DFT results

[DFT (r2SCAN)] tetragonal Ag2CdSiS4 [I-4]: bulk elastic modulus = 62 GPa
[r2SCAN+U] Cu2Mg5NiO8 [P4/mmm]: bulk elastic modulus = 181 GPa
[r2SCAN+rVV10] tetragonal Rb3Mg2ICl6 [I4/mmm]: bulk elastic modulus = 28 GPa
[r2SCAN+rVV10] cubic Sc4Bi3Sb [Pm-3m]: bulk elastic modulus = 67 GPa
[DFT-PBEsol] cubic Ti4Ta7WRe3Al [Fm-3m]: bulk elastic modulus = 206 GPa
[r2SCAN+rVV10] KYS2 [R-3m]: bulk elastic modulus = 49 GPa
[r2SCAN+rVV10] tetragonal Ga2AlGe3As3O18 [P42nm]: bulk elastic modulus = 248 GPa
[DFT (r2SCAN)] Sc5Ge3 [P63/mcm]: bulk elastic modulus = 91 GPa
[r2SCAN+U] monoclinic CuAu2V3O12 [C2/c]: bulk elastic modulus = 18 GPa
[DFT (r2SCAN)] tetragonal Mg2Rh2Al [I4/mmm]: bulk elastic modulus = 99 GPa
[DFT (r2SCAN)] monoclinic Dy2ScAlO6 [P21/c]: bulk elastic modulus = 200 GPa
[DFT (r2SCAN)] CsTi2As2O [I4/mcm]: bulk elastic modulus = 54 GPa